{"formula": "MgSiSb₂", "sg": "#166", "xc": "PET-MAD-S 1.6 (machine-learned potential)", "ΔE_f [eV atom⁻¹]": 0.06}
{"formula": "MgZn₂O₃", "sg": "#8", "case": "ordering with Cm symmetry, 50% of pairs unlike", "xc": "r²SCAN+D4", "remark": "doubtful: it includes the strain energy of another functional's geometry", "ΔE_f [eV atom⁻¹]": -2.13}
{"formula": "Tm2Pt7Ni2Ge3", "sg": "C2/c", "xc": "PBE", "ΔE_f [eV atom⁻¹]": -0.71}
{"formula": "YInN₂", "sg": "#12", "case": "atomic ordering with C2/m symmetry", "xc": "PBE", "remark": "doubtful: it includes the strain energy of another functional's geometry", "ΔE_f [eV atom⁻¹]": -0.68}